Computed values

At the ωB97M-V//r2SCAN+rVV10 level, 2,2,6,6-tetramethyl-3,5-heptanedione (enol) adsorbed on amorphous HfO2 with 6.7 OH per nm² (non-dissociative adsorption, θ = 0.42 nm⁻²) (remark: not checked against measurements; one small patch, and a learned potential made the glass) shows an adsorption energy (negative if bound) of -1.77 eV.
At the r2SCAN+rVV10//rev-vdW-DF2 level, CH3C(CH2)NH2 on the (111) surface of copper (remark: the same calculation in rev-vdW-DF2 missed its lab check) shows an adsorption energy (negative if bound) of -1.08 eV and a formation energy (against CH4(g), NH3(g) and H2(g)) of 2.57 eV.
According to rev-vdW-DF2, Al(C2H5)F2(ads) on RuAl(100) with Al termination (remark: this method missed its lab check) has an adsorption energy (negative if bound) of -2.50 eV and a formation energy (against Al(s), CH4(g), HF(g) and H2(g)) of -3.75 eV.
According to r2SCAN+rVV10, GaEt3 adsorbed on bare C54-TiSi2(001) (non-dissociative adsorption, θ = 0.64 nm⁻²) (remark: not checked against measurements; the thin slab distorts; the surface is metastable, as it has a lower form; at best metastable, as a reacted form is lower in r2SCAN+rVV10) has an adsorption energy (negative if bound) of -2.07 eV.